First-principles data

rhombohedral Zr₃N₂ (space group #167) by r2SCAN meta-GGA -> smallest principal value of the phonon-limited resistivity tensor at 300 K 30.88 uOhm cm